Simulation summary

MgOs intermetallic [P4/nmm] / DFT (PBE) / ΔH_f 0.1 eV per atom
radium cobalt scandium oxide Ra3CoScO6 [Pc] / r2SCAN meta-GGA / ΔH_f -2.7 eV per atom
TbRhTl intermetallic [P-62m] / r2SCAN meta-GGA / ΔH_f -0.7 eV per atom
lithium neptunium oxide Li5NpO6 [C2/m] / r²SCAN+rVV10 / ΔH_f -2.5 eV per atom
calcite-type scandium borate / BEEF-vdW / ΔH_f -3.0 eV per atom
nickel gallium antimonide NiGaSb [R-3m] / r2SCAN meta-GGA / ΔH_f -0.2 eV per atom
NiInAsO6 [P42nm] / r²SCAN+rVV10 / ΔH_f -1.2 eV per atom
ThCoGa3 intermetallic [I4mm] / DFT-LDA / ΔH_f -0.6 eV per atom
alpha-quartz GeO2 [P3121], no spin / HSE06+D3 / ΔH_f -1.7 eV per atom [experimental value: GeO2 (hexagonal, P3121): formation enthalpy -132.58 kcal/mol (298 K, fluorine bomb calorimetry)]
elpasolite Cs2NaInF6 / r2SCAN meta-GGA / ΔH_f -3.0 eV per atom
cesium cadmium phosphate [P63] / r2SCAN meta-GGA / ΔH_f -2.2 eV per atom
copper tantalum sulfide CuTaS3 [Pnma] / r2SCAN meta-GGA / ΔH_f -0.9 eV per atom
orthorhombic bismuth triselenide [Pnma] / r²SCAN+rVV10 / ΔH_f -0.4 eV per atom [experimental value: Bi2Se3 (R-3m): formation enthalpy -33.45 kcal/mol (298 K, thermochemical measurement)]
potassium zirconate [Cmcm] / r2SCAN meta-GGA / ΔH_f -2.7 eV per atom
aluminum molybdenum sulfide AlMo6S8 [P1] / r2SCAN meta-GGA / ΔH_f -0.8 eV per atom
antifluorite potassium chloroplatinate / r²SCAN+rVV10 / ΔH_f -1.5 eV per atom [experimental value: formation enthalpy -1229.3 kJ/mol (298 K)]